First-principles data

We ran r²SCAN on LaNiP (I4₁md, no. 109) (keeping the LaNiAs lattice) and found that its ⟨d_NN⟩ is 2.617 Å and its ⟨d_NN⟩ (P site, 3-fold coordination) is 2.392 Å.

When HfPt₂Se₆ (R-3, no. 148) (keeping the HfPt₂S₆ lattice) is calculated with r²SCAN+D3(BJ), the ⟨d_NN⟩ is 2.512 Å and the ⟨d_NN⟩ (Se site, 3-fold coordination) is 2.541 Å.

When Pd2Cu (I4/mmm) (on the lattice of Au2Cu) is calculated with r²SCAN, the ⟨d_NN⟩ is 2.702 Å and the ⟨d_NN⟩ (Pd site, 12-fold coordination) is 2.830 Å.

When zinc-blende magnesium telluride (+2.25% shear deformation between [001] and [110]) is calculated with r²SCAN, the ⟨d_NN⟩ is 2.792 Å, the distance from tellurium to the closest atom in its first coordination shell is 2.792 Å and the d_max from Te to its first coordination shell is 2.808 Å.

We ran HSE on InGa₂Al₃As₆ (P3m1, no. 156) (under biaxial strain of +4.5% in the (0001) plane, other dimensions fixed) and found that its ⟨d_NN⟩ is 2.519 Å, its distance from gallium to the closest atom in its first coordination shell is 2.509 Å and its d_max from Ga to its first coordination shell is 2.573 Å.

We ran GGA-PBEsol on ZrVCu₂Ge₄ (P4mm, no. 99) (keeping the NbVCu₂Ge₄ lattice) and found that its ⟨d_NN⟩ is 2.514 Å and its ⟨d_NN⟩ (Zr site, 12-fold coordination) is 2.842 Å.

When zinc-blende CdS (F-43m) (+4.5% shear strain between [001] and [110]) is calculated with r²SCAN, the ⟨d_NN⟩ is 2.541 Å, the distance from cadmium to the closest atom in its first coordination shell is 2.541 Å and the d_max from Cd to its first coordination shell is 2.552 Å.

When RbZnP (P6₃/mmc, no. 194) (keeping the KZnP lattice) is calculated with r²SCAN, the ⟨d_NN⟩ is 2.714 Å and the ⟨d_NN⟩ (Rb site, 12-fold coordination) is 3.455 Å.

When LiTeF₆ (Fm-3m, no. 225) (keeping the AgTeF₆ lattice) is calculated with r²SCAN, the ⟨d_NN⟩ is 2.015 Å and the ⟨d_NN⟩ (Li site, 6-fold coordination) is 2.330 Å.

We ran r²SCAN on YNiHgGe₂ (I-4m2, no. 119) (keeping the YNiHgSi₂ lattice) and found that its ⟨d_NN⟩ is 2.552 Å and its ⟨d_NN⟩ (Ge site, 5-fold coordination) is 2.459 Å.

We ran r²SCAN on NbMo₄ (R-3m, no. 166) (keeping the VMo₄ lattice) and found that its ⟨d_NN⟩ is 2.684 Å and its ⟨d_NN⟩ (Nb site, 8-fold coordination) is 2.707 Å.

When LaMg₄Ge₃ (P4/mmm, no. 123) (keeping the SrMg₄Ge₃ lattice) is calculated with r²SCAN, the ⟨d_NN⟩ is 2.769 Å and the ⟨d_NN⟩ (La site, 16-fold coordination) is 3.516 Å.